DFT results

Within r2SCAN+rVV10, hafnium zirconium carbide (HfZrC2) [Cm] is found to have an electronic density of states near the Fermi level (within about 0.4 eV) of 0.129 states/eV per atom.